Calculated properties

wurtzite zinc(II) oxide in P63mc, pair made of the O vacancy and a S-on-O substitution (V_O–S_O), charge +1, spin 1/2, about Cs symmetry, nucleus: O with 4 Zn at 1.93 to 2.00 Å, 1.93 Å from the atom with the most spin, mean of 2 alike; r2SCAN on HSE06 geometries (remark: this charge is never the stable one); oxygen-17 quadrupole coupling constant (QCC) -1.46 MHz; Voronoi spin population of the atom 0.027 electrons